According to HSE06, NbAsSe [Immm] has an average volume per atom of 18.6 A^3/atom.